Simulation summary

## Ag₂CaSiSe₄ (space group I222), (100)-oriented surface, 7.0 Å film
DFT-r2SCAN results
mean nearest-neighbor separation: 2.476 Å
distance between the top and bottom atomic planes of the slab: 6.264 Å
shortest interatomic distance d_min: 2.274 Å

## CsRbHOCl (space group Cm)
DFT-PBEsol results
polycrystalline transverse sound velocity: 1.380 km s⁻¹
Debye temperature (elastic): 155.5 K

## Fe₈Si (space group I4/mmm), (101)-oriented surface, 9.3 Å film
DFT-r2SCAN results
remark: doubtful: it includes the strain energy of another functional's geometry
E_surf: 0.69 J m⁻²

## InPdTi, thin film exposing the (10-10) face, about 8 Å thick, with Zn for the outermost In
DFT-HSE06 results
calculated band gap: 0.00 eV

## ZnTi₆As₂ (space group P-62m), (10-10)-oriented surface, 11.9 Å film
DFT-HSE06 results
density of states within about 0.2 eV of the Fermi energy: 0.607 states/eV per atom

## tantalum disilicide (space group P3₁12), Na at the Si position (Na_Si), 1 in 18
DFT-r2SCAN results
ΔE_sub: 3.02 eV

## Co₂BaF₆ (space group P-31m)
PET-OMat-S (machine-learned potential) results
elastic modulus C44: 29.60 GPa
ν_H: 0.352
longitudinal wave velocity of the polycrystalline aggregate: 4.551 km s⁻¹
polycrystalline transverse sound velocity: 2.177 km s⁻¹
Debye temperature (elastic): 288.1 K

## Rh₄YSi₂ (space group P4₂/mnm), Ga at the Si position (Ga_Si), 1 in 8
DFT-HSE06 results
remark: doubtful: it includes the strain energy of another functional's geometry
ΔE_sub: 1.00 eV

## TaNa₂CsSe₄ (space group I-42m)
mTASK results
calculated band gap: 3.30 eV

## Ti₈CO₄ (space group P-4m2), neutral missing Ti atom (V_Ti) (next to 4 O), 26-atom cell, from the pure elements
PET-OMat-S (machine-learned potential) results
energy of formation: 1.16 eV

## ordered Cs₁.₅Rb₀.₅K₀.₅Na₀.₅As (space group P3m1)
MS1 results
CBM effective mass: 0.18 m_0

## ordered Sn₀.₄Si₀.₁Ge₀.₅ (space group Cm), In at the Sn position (In_Sn) (site 2 of 4), 1 in 12
DFT-r2SCAN results
ΔE_sub: 0.09 eV

## ordered HgAl₀.₅In₃.₅Sb₄Te (space group Pm)
PET-OMAD-S (machine-learned potential) results
E_f: -0.09 eV atom⁻¹

## GaCuY₂ (space group Fm-3m), (110)-oriented surface, 9.9 Å film
DFT (LDA) results
remark: doubtful
density of states within about 0.2 eV of the Fermi energy: 0.875 states/eV per atom

## Ir2Co (space group C2/m), (100) surface, 14.0 Å film
DFT-r2SCAN results
workfunction: 4.99 eV

## ordered AgInTe₁.₅Se₀.₅ (space group C2)
DFT-HSE06 results
E_f: -0.45 eV atom⁻¹

## Ga₂Na₂GeSe₆ (space group Fdd2), neutral Se on the Ge site (Se_Ge), 44-atom cell
DFT-HSE06 results
average displacement of first-nearest-neighbor atoms away from the defect site: 0.129 Å
maximum atomic displacement in the host lattice: 0.544 Å

## Sn₁₂LaCa₃ (space group P4/mmm), neutral La on the Ca site (La_Ca) (site 1 of 2), 32-atom cell, from the pure elements
r²SCAN+SOC results
remark: doubtful: it includes the strain energy of another functional's geometry
energy of formation: -0.81 eV

## Ga₂Co₂Y (space group P4/nmm)
MACE-MPA-0 (machine-learned potential) results
elastic modulus C44: 28.52 GPa
ν_H: 0.374
longitudinal wave velocity of the polycrystalline aggregate: 4.432 km s⁻¹
polycrystalline transverse sound velocity: 1.990 km s⁻¹
Debye temperature (elastic): 264.4 K

## AgRaSF (space group P4/nmm)
DFT-PBEsol results
elastic modulus C13: 46.47 GPa
elastic modulus C33: 74.91 GPa
elastic modulus C44: 32.55 GPa
ν_H: 0.308
longitudinal wave velocity of the polycrystalline aggregate: 3.528 km s⁻¹
polycrystalline transverse sound velocity: 1.858 km s⁻¹

## In2Ga2PAs3 (space group Fmm2), neutral As-on-P antisite, 32-atom cell, from the pure elements
PET-OMAD-S (machine-learned potential) results
energy of formation: 0.10 eV

## Ni₄Co₇Ru (space group P3m1)
DFT-PBEsol results
density of states within about 0.4 eV of the Fermi energy: 1.117 states/eV per atom
DOS spin polarization near E_F: -47.10 %
largest atomic spin magnetic moment: 1.695 μB

## ordered PbS₀.₂Se₀.₄Te₀.₄ (space group Immm), (001)-oriented surface, 11.0 Å film
DFT-r2SCAN results
calculated minimum vertical band gap: 0.371 eV

## Sn₄Ru (space group Ccce)
DFT-HSE06 results
remark: doubtful: it includes the strain energy of another functional's geometry
E_f: -0.10 eV atom⁻¹